Simulation summary

r2SCAN gives Ag$_3$Ge$_5$P$_6$ (I$\bar{4}$3m) a mean electron mass of 0.23 electron masses.